Computed values

Q: What does transition-state theory on HSE06-D3(BJ)//r2SCAN+rVV10 give for the reaction MoF6 → MoF5* + F* at a full inhibitor layer of (dimethylamino)trimethylsilane (bound by SiMe3(NMe2) + H* → SiC3H9* + C2H7N; 2.8 per nm²), less one molecule per cell, on a-SiO2 (4.1 OH/nm²) (at a gas pressure of 10 Pa, in a 1.45 nm² simulation cell) (remark: not checked against measurements; an unconfirmed saddle; one patch of a glass that a learned potential made; the product can fall back, so it assumes a further step that takes 1 s; the slab has a lower form; with estimated vibrations)?
A: The lg(r_net / s⁻¹) per site, competing pathways excluded, T = 250 °C is -7.1, the lg(r_net / s⁻¹) per site, competing pathways excluded, T = 400 °C is -8.5 and the lg(r_net / s⁻¹) per site, competing pathways excluded, T = 550 °C is -9.4.

Task: estimate the transition-state theory on r2SCAN+rVV10 result for the reaction SiH3(NiPr2) → SiH3* + NiPr2* (SiH3(NiPr2) = (diisopropylamino)silane) on bare (110) face of tungsten (at a gas pressure of 10 Pa, in a 1.13 nm² simulation cell) (remark: this method missed its lab check on sticking probabilities; the product can fall back, so it assumes a further step that takes 1 s; with estimated vibrations).
Answer: lg(r_net / s⁻¹) per site, competing pathways excluded, T = 150 °C -1.1, lg(r_net / s⁻¹) per site, competing pathways excluded, T = 250 °C -0.8, lg(r_net / s⁻¹) per site, competing pathways excluded, T = 350 °C -0.7 and lg(r_net / s⁻¹) per site, competing pathways excluded, T = 450 °C -0.5